Simulation summary

Calculations on CdBeSeS (space group Pmm2) with DFT (LDA) yield an electron effective mass of 0.19 electron masses.
With GLLB-SC, we obtain for TaNb2AsO10 (space group Pm) an electron effective mass of 1.23 electron masses.
Calculations on ScLu₂YO₆ (space group R3) (-1% biaxial strain in the (11-20) plane) with DFT-PBEsol yield an electron effective mass of 0.52 electron masses.
With DFT-PBEsol, we obtain for ordered GeS₀.₅Te₀.₅ (space group Cm) an electron effective mass of 0.15 electron masses.